| formula | system | theory | remark | minimum eigenvalue of the elastic dipole tensor P(q = -3), electron chemical potential at the VBM (positive for a defect that expands the host) [eV] | intermediate principal value of the elastic dipole tensor (positive = expansive) for charge state -3, Fermi level at the VBM [eV] | elastic dipole tensor, max. principal value (q = -3, E_F at VBM, > 0 for expansion) [eV] |
|---|---|---|---|---|---|---|
| m-HfO₂ | complex formed by substitutional titanium on the hafnium site and substitutional yttrium on the hafnium site (TiHf–YHf), lowest-energy configuration for each charge state | r2SCAN | the pair may not be bound; the supercell may bias an open shell's anisotropy; not checked against measurements | 9.6 | 10.3 | 23.9 |